β-Si3N4(0001) with 6.0 NH2/nm² and 6.0 NH/nm², band of the antisymmetric Si-N stretch of N bonded to two C and Si (mixed with the symmetric N-C stretch of CH3 bonded to N; one mode per cell) at the reacting site after the step N-H* + SiMe2(NMe2)2 → N-SiMe(NMe2)2* + CH4, cell area 1.5 nm²; r2SCAN+rVV10 (remark: such values missed their lab check in r2SCAN+rVV10; the product may have lower forms); ω_harm: 672 cm⁻¹; harmonic wavenumber with deuterium substituted for hydrogen: 571 cm⁻¹
α-cristobalite SiO2(101) with 4.9 single silanols per nm², band of the bend of OH bonded to Si (one mode per cell) at the reacting site after the step O-H* + Hf(NEt2)4 → O-Hf(NEt2)3* + HNEt2, 1.6 nm² cell; rev-vdW-DF2 (remark: not checked against measurements; the product may have lower forms); I_IR per cell (E ⊥ surface): 18 km/mol
HfSiO4 (hafnium(IV) silicate) (I4_1/amd, tetragonal), Co atom occupying a Hf lattice site (Co_Hf), charge -1, spin 2, about C2v symmetry, nucleus: Si with 4 O at 1.63 to 1.64 Å, 3.61 Å from the atom with the most spin, mean of 2 alike; hybrid DFT (HSE06); spin-up minus spin-down electron count in the atom's Voronoi cell: 0.007 electrons; local s-channel spin population (PAW-sphere projection): 0.002 electrons; p contribution to the site's PAW-sphere spin magnetisation: 0.005 electrons; atomic d spin population ρ_d (PAW sphere): 0.003 electrons
bixbyite indium sesquioxide, Tc atom occupying an In lattice site (Tc_In), charge +2, spin 1, on the In site with 6 O at a mean 2.19 Å, about C2 symmetry, nucleus: In with 6 O at 2.12 to 2.31 Å, 3.38 Å from the atom with the most spin, mean of 2 alike; hybrid DFT (HSE06) (remark: the isotropic part lacks core polarization); Fermi contact hyperfine parameter a of ¹¹⁵In: 64.6 MHz; axial hyperfine parameter b for indium-115 (with A∥ = a + 2b): 2.79 MHz
substitutional As on the W site in freestanding 2H-WSe2 monolayer; dielectric-dependent range-separated hybrid r2SCAN (remark: a charge is only barely stable); highest accessible stable charge state q: 1 e; most negative stable charge state: -2 e
4H-carborundum (P6_3mc, hexagonal), defect pair of a Mg atom occupying a Si lattice site and a P atom occupying a C lattice site (Mg_Si–P_C), 4H polytype, charge -1, on the C site with 4 Si at 1.89 Å and the Si site with 4 C at 1.88 to 1.89 Å, atom: Mg with 4 C at 2.04 to 2.58 Å and 1 P at 2.32 Å, part of the defect; DFT (r2SCAN); ground-state partial charge on magnesium from Bader analysis: 1.56 e
gaseous ZrF(NMe2), name: (dimethylamido)fluorozirconium; G0W0@ωB97X-D3(BJ)//ωB97X-D3(BJ) (remark: not checked against measurements; a ground state's spin is unsure); binding energy of occupied level 1 counted down from the HOMO, degenerate levels counted once: 6.4 eV; binding energy of occupied level 2 counted down from the HOMO, degenerate levels counted once: 6.6 eV; binding energy of occupied level 3 counted down from the HOMO, degenerate levels counted once: 8.9 eV; binding energy of occupied level 4 counted down from the HOMO, degenerate levels counted once: 11.4 eV; binding energy of occupied level 5 counted down from the HOMO, degenerate levels counted once: 13.5 eV; binding energy of occupied level 6 counted down from the HOMO, degenerate levels counted once: 13.9 eV
m-hafnium dioxide, defect pair of an Al atom occupying a Hf lattice site and a Sc atom occupying a Hf lattice site (Al_Hf–Sc_Hf), charge -1, spin 1/2, about C1 symmetry, nucleus: Sc with 7 O at 2.04 to 2.76 Å, part of the defect, 2.76 Å from the atom with the most spin; hybrid DFT (HSE06) (remark: this charge is never the stable one); spin-up minus spin-down electron count in the atom's Voronoi cell: 0.006 electrons; p contribution to the site's PAW-sphere spin magnetisation: 0.001 electrons; atomic d spin population ρ_d (PAW sphere): 0.001 electrons
2H-WS2 (P63/mmc), N on S's site next to Ta on W's site, 2H polytype, at the measured lattice, charge -1, Cs symmetry, local vibrational mode: the 3rd highest of 4; DFT (PBEsol); harmonic vibrational wavenumber: 570 cm⁻¹
dissociation of adsorbed AlF2I into AlFI* and F* on Al-terminated Ni2Al3(10-11); rev-vdW-DF2; transition-state Al–F bond length for the bond being broken: 3.41 Å; magnitude of the TS imaginary frequency with the slab atoms held fixed: 44 cm⁻¹; q_ads(TS), net Bader charge: -1.56 e; zero-point energy contribution to the forward activation barrier: -0.02 eV
N2H4 adsorbed on Ru(0001) precovered with 11.8 F per nm², 1.02 nm² cell; rev-vdW-DF2; shortest interfacial N–Ru bond, adsorbate N to surface Ru: 2.15 Å; longest N–H bond in the adsorbed species: 1.04 Å; r(N–N) within the adsorbate: 1.46 Å
rutile tin(IV) oxide (P4_2/mnm, tetragonal), defect pair of a Ga atom occupying a Sn lattice site and a Zn atom occupying a Sn lattice site (Ga_Sn–Zn_Sn), charge -2, spin 1/2, about Cs symmetry, nucleus: Sn with 6 O at 2.06 to 2.07 Å, 4.82 Å from the atom with the most spin, mean of 2 alike; hybrid DFT (HSE06); spin-up minus spin-down electron count in the atom's Voronoi cell: 0.000 electrons